Simulation summary

transition-state theory on r2SCAN+rVV10 run on α-quartz SiO2 (10-10) slab, vicinal silanol coverage 7.6 nm⁻², etch step (*O)2SiF2 + HF(g) + H2O(g) → (*O)SiF3 + *OH + H2O(g) (HF breaking the Si-O back bond, with H2O as the proton's relay; once the site has reacted with 1 HF), 1.31 nm² supercell (remark: this method missed its lab check on barriers; a lower path may exist) finished: log10 of the rate constant in s⁻¹ for passage from the adsorbed state through the TS at 25 °C = -7.3, log10 of the rate constant in s⁻¹ for passage from the adsorbed state through the TS at 250 °C = 0.4, log10 of the rate constant in s⁻¹ for passage from the adsorbed state through the TS at 600 °C = 4.5